{"compound": "YZnGaO₄", "space_group": "P1", "method": "r2SCAN", "calculated direct band gap [eV]": 2.94}
{"compound": "Cs2Au2Sn", "space_group": "Fdd2", "method": "HSEsol", "calculated direct band gap [eV]": 0.83, "calculated E_gap with SO coupling [eV]": 0.71, "density [g/cm^3]": 7.13, "decomposition energy ΔEd (compound minus competing phases) [meV/atom]": -35}
{"compound": "Au2MoO4", "space_group": "P2/c", "method": "r2SCAN", "calculated direct band gap [eV]": 0.76}
{"compound": "NaCdOF", "space_group": "P4/mmm", "method": "HSE06", "calculated direct band gap [eV]": 3.34, "calculated E_gap with SO coupling [eV]": 1.57}
{"compound": "Mg₃InN₃", "space_group": "P4₁", "method": "r2SCAN", "calculated direct band gap [eV]": 1.03}
{"compound": "AgInO(AsO₄)", "space_group": "P2₁/c", "method": "r²SCAN+rVV10", "calculated direct band gap [eV]": 0.94}
{"compound": "SiBOF₅", "space_group": "P2₁/m", "method": "r²SCAN+rVV10", "calculated direct band gap [eV]": 8.30}
{"compound": "ScAl₃C₃", "space_group": "Pbca", "method": "HSE06", "calculated direct band gap [eV]": 0.78}